{"compound": "single Nb atom adsorbed on Pt(111)", "system": "unreacted with the surface", "method": "r²SCAN+rVV10", "remark": "this method missed its lab check; the program warned about an electronic state", "E_bind vs. free atom (> 0 if bound) [eV]": 7.01}